Calculated properties

B2 InPd, -0.5% uniaxial strain along [001] / PBEsol / N(E) within ~0.2 eV of E$_F$: 0.352 states/eV per atom / average Fermi velocity: 10.33 10⁵ m/s / strain energy E$_s$: 0.084 meV/atom / uniaxial stress (tension positive): -0.265 GPa
HfO2, sheet / HSE06@PBE / calculated minimum direct energy gap: 6.943 eV
monoclinic ordered In$_{0.5}$Ga$_{0.5}$AlSe$_3$ (space group Cm, #8) / PBEsol / atomic volume: 23.6 Å^3/atom
ordered SnS$_{1.5}$Se$_{0.5}$, two-dimensional (2D) nanosheet / PBEsol (remark: doubtful) / EA: 5.19 eV
tetragonal ordered PbZr$_{0.5}$Ti$_{0.5}$O$_3$ (space group P4mm, #99), -3% biaxial strain in the (001) plane, other dimensions held / HSE06 (remark: doubtful: it includes the strain energy of another functional's geometry) / strain energy E$_s$: 13.22 meV/atom
rhombohedral Co$_3$TaLi$_4$O$_8$ (space group R$\bar{3}$m, #166), -3% uniaxial strain along [0001] / RPBE / maximum site-projected spin moment: 2.679 μ_B
TaMoS2Se2, sheet, +1% biaxial strain in its plane / r²SCAN / N(E) within ~0.2 eV of E$_F$: 0.356 states/eV per atom
rhombohedral GaPtOsMn (space group R3m, #160), +4.5% uniaxial strain along [0001], other dimensions held / PET-OMat-S (machine-learned potential) / strain energy E$_s$: 27.11 meV/atom / uniaxial stress (tension positive): 12.55 GPa